Computed values

hydrogenated amorphous silicon carbonitride (SiCN:H) with 21% H (modelled as Si46N32C26H28), one He atom, at one cell's lowest site, centred 2.59 Å from the nearest atom of the undisturbed glass, closest contact He to H 2.59 Å by r2SCAN on r2SCAN+rVV10 geometries (remark: not checked against measurements; the glass is a bond-switching model) -> binding energy of the dissolved species in the host (free gas as zero, negative if bound) 0.00 eV